formula; space group; system; functional; remark; result
CsHgZn3As3; Pmm2; -; DFT-r2SCAN; -; lowest ω_opt(Γ) (< 0 if imaginary) -62.69 cm⁻¹
LiS8; C2; -; DFT-HSE06; -; DOS near E_F (about ±0.2 eV) 0.210 states/eV per atom
cubic PtIrBa2O6; Fm-3m; -; PET-OMat-S (machine-learned potential); not the ground state; V/N 14.0 A^3/atom
CeTaSbO; P4/nmm; -; DFT-HSE06; -; "DOS near E_F (about ±0.2 eV) 0.298 states/eV per atom; electron spin polarization in an energy window around E_F 65.22 %; largest local magnetic moment (spin contribution) 0.900 μ_B"
rhombohedral AlBN2; R3m; -0.75% uniaxial strain along [0001]; DFT-PBEsol; -; V/N 8.1 A^3/atom
tetragonal SnNi6V; P4/mmm; -; PET-OMat-S (machine-learned potential); -; lowest ω_opt(Γ) (< 0 if imaginary) 115.6 cm⁻¹
trigonal Bi2ZrHf3P2; P3m1; -; DFT (LDA); -; V/N 20.5 A^3/atom
monoclinic AgBaBr3; C2/m; -; DFT-HSE06; -; theoretical E_gap 4.07 eV